First-principles data

At the PBEsol ΔSCF on r²SCAN+rVV10 geometries level, a surface Hf atom (bonded to 4 O and 2 F, and to F of the adsorbate; 1.0 Å below the adsorbate-free surface's top heavy atom) beside reacted ClF3 (split into ClF2 (on O) and F (on Hf)) on fluorinated (001)-oriented m-HfO2 slab with 7.6 bridge-bonded F atoms per nm² (0.95 nm⁻² coverage) (remark: its lab check passed, but had no case like this; one of several forms of this termination; the surface is metastable, as it has a lower form; other products may be lower; less sure for a transition metal in a compound) shows a XPS chemical shift of Hf 4f7/2 from the substrate component of 0.37 eV.